r2SCAN+rVV10 gives C12H20MnN6O8S2 in C2/m, No. 12 a total magnetic moment per atom of 0.10 Bohr magnetons per atom. r²SCAN predicts that Au6Ba12Sb in Im-3, No. 204 has a C11 of 32.3 GPa, a C12 of 10.5 GPa and a C44 of 4.9 GPa. r²SCAN predicts that Ni9ScLa2 in R-3m, No. 166 has a plasma energy ħω_p of 2.21 eV, an rms Fermi velocity ⟨v_F²⟩^(1/2) of 2.21 ×10⁵ m/s, a resistivity–mean free path product (ρλ) of 24.6 ×10⁻¹⁶ Ω m², a smallest principal plasma frequency of 1.78 eV, a maximum Drude plasma frequency of 2.39 eV and a resistivity × MFP along the best axis of 21.3 ×10⁻¹⁶ Ω m². r2SCAN+rVV10 gives C18H15BrF3NO in P1 a mh* (15° from a*) of 2.8 mₑ and a hole effective mass mh* at 15° from [001] of 6.1 mₑ. r²SCAN predicts that IrMnGe2 in C2/m, No. 12 has a calculated density of 10.4 g/cm³. r²SCAN predicts that CrTiGe in I4/mmm, No. 139 has a ΔEf of -0.44 eV atom⁻¹. r²SCAN gives MgSc2La5 in I4mm, No. 107 an average interband ε₂ between 800 and 2500 nm of 65. HSE06 gives CsPrSe2O8 in P-3, No. 147 (remark: 4f levels left out) a calculated minimum direct energy gap of 6.18 eV. r²SCAN gives Pt2YGe2 in C2/m, No. 12 a reflectivity at 450 nm of 42 %, a reflectivity at 550 nm of 47 %, a reflectivity at 633 nm of 54 % and a reflectivity at 650 nm of 55 %. r²SCAN gives AuCu5BaP2 in P4/mmm, No. 123 a K0 of 80 GPa. r2SCAN+rVV10 predicts that BaPb3S4 in Cmmm has a me* of 0.21 mₑ. r2SCAN+rVV10 predicts that C13H12O4 in P21, No. 4 has a 2p-projected electron count per C site in the occupied bands of 2.7, a normalized first moment of the occupied C 2p projected density of states about the VBM of -4.81 eV, a 1s-projected electron count per H site in the occupied bands of 0.7, a normalized first moment of the occupied H 1s projected density of states about the VBM of -5.61 eV, a 2p-projected electron count per O site in the occupied bands of 4.5 and a normalized first moment of the occupied O 2p projected density of states about the VBM of -4.02 eV.